HSE12s predicts that monoclinic BaPtMnGa in No. 8 has a calculated band gap of 0.00 eV.

DFT-HSE06 predicts that CaPtAuAl2 in Fmm2 has a calculated band gap of 0.00 eV.

N12-SX predicts that a (100)-oriented surface of tetragonal CdO in No. 140 (7.6 Å slab) has a calculated band gap of 1.31 eV. Experimentally, bulk CdO (Fm-3m) has an optical gap of 2.5 eV.

r2SCAN+SOC predicts that a (11-20)-oriented surface of hexagonal TaSnSe2 in No. 187 (6.8 Å slab) has a calculated band gap of 0.00 eV.

DFT-HSE06 gives trigonal RuNi3Cu2 in No. 156 a calculated band gap of 0.00 eV.

HSE12s gives a (10-10)-oriented surface of rhombohedral Pd5Sn in No. 155 (5.5 Å slab) a calculated band gap of 0.00 eV.

DFT-HSE06 gives the (100) surface of Sr2CdAs2 in Cmc21 (4.4 Å film) a calculated band gap of 0.83 eV.

DFT-r2SCAN gives a (001)-oriented surface of monoclinic TiTaO4 in No. 13 (10.0 Å slab) a calculated band gap of 0.20 eV.

DFT-HSE06 predicts that a (100)-oriented surface of orthorhombic PbCd4Te5 in No. 44 (6.9 Å slab) has a calculated band gap of 1.83 eV.

BEEF-vdW gives tetragonal LaTa2Fe3 in No. 123 a calculated band gap of 0.00 eV.

DFT-HSE06 predicts that the (001) surface of SrTeO4 in C2/c (4.1 Å film) has a calculated band gap of 3.25 eV.

DFT (LDA) gives a sheet of YPSe4 in P-1 (1 layer) a calculated band gap of 1.38 eV.

HSE03 predicts that a (11-20)-oriented surface of hexagonal Zr4SnC2Se in No. 187 (8.5 Å slab) has a calculated band gap of 0.00 eV.

r2SCAN+D3(BJ) gives the (010) surface of Ga4AlAs5 in Cm (8.1 Å film) a calculated band gap of 1.37 eV. Experimentally, Al0.2Ga0.8As (alloy, F-43m) has a band gap of 1.7 eV (film, host layers of quantum well solar cell).

HSE03 predicts that a (110)-oriented surface of tetragonal Ti3Ru in No. 123 (8.6 Å slab) has a calculated band gap of 0.00 eV.

OFR2 gives BaAl2S4 in Cccm a calculated band gap of 3.78 eV. Experimentally, BaAl2S4 (cubic, Pa-3) has a band gap of 4.1 eV.